formula  space group  system  theory  result
pyrite-type RuO2  -  -  PBE  mean density of states in a window of roughly ±0.4 eV centred on EF 0.539 states/eV per atom
HfNbN2  Cm, monoclinic  +2% (001) biaxial strain, out-of-plane dimension fixed  PBEsol  mean density of states in a window of roughly ±0.4 eV centred on EF 0.357 states/eV per atom; elastic strain energy 19.54 meV/atom; mean biaxial stress (tension positive) 13.80 GPa
Hf3W3Zr2C4  P3m1, trigonal  (0001) plane strained biaxially by +3.6%  r2SCAN  mean density of states in a window of roughly ±0.4 eV centred on EF 0.647 states/eV per atom
ZrWAlC  P-6m2, hexagonal  -  PBEsol  mean density of states in a window of roughly ±0.4 eV centred on EF 0.507 states/eV per atom